Simulation summary

Calculations on the As_Sb defect in BaSrAg2Sb2 (P-3m1, #164) (1 out of 8) with mBEEF (remark: doubtful: it includes the strain energy of another functional's geometry) yield a substitution energy E_sub of 0.1 eV.
Calculations on the Al_Pt defect in sudovikovite (PtSe2) (1 out of 9) with r²SCAN+rVV10 yield a substitution energy E_sub of -1.1 eV.
Calculations on a (110)-oriented surface of Ag2HgGeS2Te2 (Fmm2, #42) (9.0 Å thin film) with LDA (remark: doubtful: the cells may differ in a second way, such as a distortion that only some of them made, so their differences needn't come from the stated change) yield a VBM depth below vacuum of 5.4 eV.
Calculations on the neutral H_i defect in ordered BaMg1.5Zn0.5 (R-3m, #166) (supercell size: 24 atoms) with r²SCAN yield a max. displacement of host atoms of 0.328 Å.
With EAM (force field), we obtain for Ag10Cu3Au (Pm, #6) a V/N of 16 Å³/atom.
Calculations on Ba2SrPbO5 (P-42m, #111) with rSCAN (remark: doubtful: it includes the strain energy of another functional's geometry) yield a mixing energy relative to Ba3PbO5 and Sr3PbO5 in the P-43m structure of 1.739 meV atom⁻¹.
Calculations on a (100)-oriented surface of ordered InAs0.5Sb0.5 (C2/m, #12) (13.5 Å thin film) with MS-PBEl yield a work function Φ of 4.0 eV.
With WC, we obtain for the neutral B_i defect in BaAgZn2 (R-3m, #166) (supercell size: 32 atoms) a density of states within about 0.4 eV of the Fermi energy of 0.562 states/eV per atom.
Calculations on the Zn_Pt defect in La2PtPd5 (Pbam, #55) (1 out of 4) with PBEsol yield a substitution energy E_sub of 0.3 eV.
Calculations on a (100)-cut slab of ordered Hf0.5Zr0.5Zn2 (~8 Å thick ({11-20} of the parent hexagonal lattice), outermost Zn replaced by Li) with PBEsol yield a work function Φ of 4.0 eV.
Calculations on a (101)-oriented surface of Ti3Ru2Pt (P4/mmm, #123) (8.8 Å thin film) with vdW-DF3-opt1 yield a calculated energy gap of 0.0 eV.
With LDA, we obtain for the neutral Cu_i defect in TlGeSbBr6 (P312, #149) (27-atom supercell, elemental reference states) (remark: doubtful) an E_f of 2.0 eV.